First-principles data

We ran DFT-PBE on tetragonal Er2Yb2Mg3 in I4/mmm and found that its formation energy per atom is -0.05 eV atom⁻¹.
We ran DFT (r2SCAN) on rhombohedral Fe4Ga in R-3m and found that its formation energy per atom is -0.10 eV atom⁻¹.
When monoclinic BaMo2(PO4)3 in Cc is calculated with r²SCAN+U, the formation energy per atom is -2.56 eV atom⁻¹.
When orthorhombic BaCuB2O5 in Pmmm is calculated with DFT (r2SCAN), the formation energy per atom is -2.35 eV atom⁻¹.